HSE06 hybrid DFT predicts that Hf4NbC5 [I4/m] has a theoretical band gap of 0.0 eV.